CuAl2 in I4/mcm, randomly placed P atoms on Al sites, 6.2 per 100 lattice sites, or 9% of the Al sites, atoms at rest, averaged over directions
functional: PBEsol + Kubo-Greenwood
residual resistivity ρ_0: 25.4 μΩ·cm
residual electrical resistivity normalized by defect concentration: 4.1 μΩ cm per % of sites